Computed values

Crystal; Space group; Functional; Average interband contribution to Im(ε) in the 800–2500 nm range
HfZr5In6; Immm; r2SCAN; 17
ScHfPt4Al2; P-6m2; r2SCAN; 24
La3Rh4Sn2; C2/m; r2SCAN; 33
Pd4CuIn; C2/m; r2SCAN; 26
Ca6Cu2Si7; C2/m; r2SCAN; 15
Y8C3O; R-3m; r2SCAN+rVV10; 15
RhPdPtCu; P4mm; r2SCAN; 65
HfPt6Cu5; Cmmm; r2SCAN; 38
NbRuSi; Pnma; r2SCAN; 34
W5RuPt4; P4/mmm; r2SCAN; 51
Cu3Au3Ga; P63/m; r2SCAN; 49
V3Cr2Au; P4/mmm; r2SCAN; 36
Sc4HfRu5; P4/mmm; r2SCAN; 9.5
ordered W0.8Mo0.2Cr; P4/mmm; r2SCAN; 49
Fe2NbGa; P4/mmm; r2SCAN; 36
LaYIrGe2; C2/m; r2SCAN; 26
Pd6Cu5Ag; Cmmm; r2SCAN; 23
Ba3La3ScTe8; R-3m; r2SCAN+rVV10; 1.5
Sr3Ga4Si2; C2/m; r2SCAN; 9.0
ScNiB3; Cmcm; r2SCAN; 30
Sc5Ru6Si; Immm; r2SCAN; 45
Hf4In5Al2; P2/m; r2SCAN; 34
NiPtSb4; P2/m; r2SCAN; 21
Hf2NiPt5; Pbam; r2SCAN; 11
La2MgRh4As3; P-4m2; r2SCAN; 30
Y4As2PSe; P2/m; r2SCAN; 0.53
Sc2MoAl3; R-3m; r2SCAN; 27
ScHfC; Pmmn; r2SCAN; 20
CuPdSe2; Pmna; r2SCAN; 11
ScCoGe; P4/nmm; r2SCAN; 28
Mg2RuZn3; R-3m; r2SCAN; 26
Hf2AsTe2; R-3m; r2SCAN+rVV10; 8.2